DFT results

Compound & Space group & Functional & Remark & Result \\
\hline
TiSb2O6F2 & P-3m1 & GW (G₀W₀@r²SCAN) & - & calculated band-gap energy 3.63 eV \\
Y4SeO2 & R-3m, #166 & PBEsol & - & DOS near E_F (about ±0.2 eV) 0.545 states/eV per atom; shear modulus (VRH average) 51.47 GPa; modulus of elasticity (Hill average) 131.2 GPa; C11 177.9 GPa; C12 53.48 GPa; C13 60.58 GPa \\
InB3N4 & R3m & LDA & doubtful: the gap is so narrow that the bands may be crossed or inverted & calculated direct gap E_g,dir 0.093 eV \\
Cs3FeO4 & I4/mmm, #139 & LDA & - & largest local spin magnetic moment μ_spin 2.462 Bohr magnetons \\